gaseous NbI2 | ωB97M-V//PBE0-D3(BJ) | spin-state splitting E_BS-doublet − E_quartet 48.2 kJ mol⁻¹